DFT results

Crystal	System	Method	Remark	Isotropic hyperfine constant a_iso of ¹³⁹La [MHz]	¹³⁹La dipolar hyperfine term A_dip (A∥ = A_iso + 2A_dip) [MHz]
A-La2O3	copper atom occupying a lanthanum lattice site (Cu_La), charge +2, spin 1, about C1 symmetry, nucleus: La with 7 O at 2.33 to 2.77 Å, 2.75 Å from the atom with the most spin	DFT-HSE06	a lower, rearranged state exists; the isotropic part lacks core polarization	-11.2	0.86